Computed values

Formula, Space group, Functional, Remark, Result
CaHfS3, R-3, HSE06, -, calculated smallest direct gap 3.417 eV; median photon energy of the optical transitions 6.781 eV
NaTlZn₂P₂, "P3̄m1, trigonal", MS-B86bl, -, E_form -0.21 eV atom⁻¹
HfNi₄Hg, "F4̄3m, cubic", HSE06, -, bulk modulus 185 GPa
UPdCu₄, "F4̄3m, cubic", r2SCAN0, doubtful, calculated bandgap 1.23 eV